Simulation summary

Formula  Space group  Case  Theory  Remark  Result
CoSi2  No. 225  magnesium impurity atoms dissolved, chemical potentials bounded by the elemental phases or spontaneous vacancy formation, competing compounds not considered  RPBE on r2SCAN geometries  not checked against measurements  equilibrium activation energy of diffusion as an interstitial, from its most stable site (Co-rich) 3.03 eV; equilibrium activation energy of diffusion as an interstitial, from its most stable site (Si-rich) 2.41 eV
TiSi2  Fddd  dissolved Au, rich limits set by the pure elements or spontaneous vacancies, ignoring other compounds  PBEsol on r2SCAN geometries  not checked against measurements  equilibrium activation energy of diffusion as an interstitial, from its most stable site (Ti-rich) 3.46 eV; equilibrium activation energy of diffusion as an interstitial, from its most stable site (Si-rich) 3.35 eV
Nb2N  P-31m  dissolved W, rich limits set by the pure elements or spontaneous vacancies, ignoring other compounds  PBEsol on r2SCAN geometries  not checked against measurements; a lower, disordered structure isn't counted; this route is in doubt  equilibrium activation energy of diffusion as an interstitial, from its most stable site (Nb-rich) 7.61 eV; equilibrium activation energy of diffusion as an interstitial, from its most stable site (N-rich) 9.22 eV
V2N  No. 162  cobalt impurity atoms dissolved, chemical potentials bounded by the elemental phases or spontaneous vacancy formation, competing compounds not considered  optB86b-vdW on r2SCAN geometries  not checked against measurements  equilibrium activation energy of diffusion as an interstitial, from its most stable site (V-rich) 2.95 eV; equilibrium activation energy of diffusion as an interstitial, from its most stable site (N-rich) 4.59 eV